DFT results

Bi2RhSe4Br in C2/m; r2SCAN+rVV10; theoretical band gap 0.50 eV
GdTa₀.₂₅Nb₀.₇₅O₄ in C2/c, #15, statistically disordered mixed crystal; HSE; theoretical band gap 5.29 eV